First-principles data

crystal	space group	theory	result
K3Os2P3	P21/m	r2SCAN	Os 5d partial density of states at the Fermi level per eV per Os atom 1.02; P 3p partial density of states at the Fermi level per eV per P atom 0.71
ScPt2Ga2	P2_1/m	r2SCAN	Sc 3d partial density of states at the Fermi level per eV per Sc atom 0.51; Pt 5d partial density of states at the Fermi level per eV per Pt atom 0.16; Ga 4s partial density of states at the Fermi level per eV per Ga atom 0.038; Ga 4p partial density of states at the Fermi level per eV per Ga atom 0.26
Fe2NiPt4Cu	P4mm	r2SCAN	Fe 3d partial density of states at the Fermi level per eV per Fe atom 0.75; Ni 3d partial density of states at the Fermi level per eV per Ni atom 1.15; Pt 5d partial density of states at the Fermi level per eV per Pt atom 0.36; Cu 3d partial density of states at the Fermi level per eV per Cu atom 0.21
Ca2Rh5GaSi2	P4/mbm	r2SCAN	Ca 3d partial density of states at the Fermi level per eV per Ca atom 0.11; Rh 4d partial density of states at the Fermi level per eV per Rh atom 0.30; Ga 4s partial density of states at the Fermi level per eV per Ga atom 0.009; Ga 4p partial density of states at the Fermi level per eV per Ga atom 0.20; Si 3p partial density of states at the Fermi level per eV per Si atom 0.18